First-principles data

According to r2SCAN, Sc2InAlN4 (Cmmm) has a formation enthalpy of -1.35 eV atom⁻¹.
At the PBEsol level, MgLi2 (Fd-3m) shows a formation enthalpy of 0.00 eV atom⁻¹.
According to PBEsol, HfV2NbN4 (P-6m2) has a formation enthalpy of -1.31 eV atom⁻¹.
At the PBEsol level, TaNbP2 (P4/mmm) shows a formation enthalpy of -0.59 eV atom⁻¹.
According to r2SCAN, TiWGe (R3m) has a formation enthalpy of 0.18 eV atom⁻¹.
At the r²SCAN+D3(BJ) level, half-Heusler LiCdN (F-43m) shows a formation enthalpy of -0.08 eV atom⁻¹.
According to r2SCAN, ZrTi2C3 (I4/mmm) has a formation enthalpy of -0.97 eV atom⁻¹.
At the PBEsol level, B4PN3 (Cm) shows a formation enthalpy of -0.66 eV atom⁻¹.